Computed values

4H-SiC (space group P63mc), vanadium (V, which isn't a vacancy) on Si's site next to interstitial H, 4H polytype, charge +1, spin 1/2, on the quasi-cubic site of Si, about C1 symmetry, nucleus: C with 3 Si at 1.87 to 1.91 Å and 1 V at 1.89 Å, 1.89 Å from the atom with the most spin by r²SCAN on HSE06 geometries (remark: in a test radical the isotropic part was over 25% off the all-electron value) => isotropic HFCC for ¹³C -17.2 MHz, anisotropic ¹³C HFC A_aniso (A∥ = A_iso + 2A_aniso) -1.51 MHz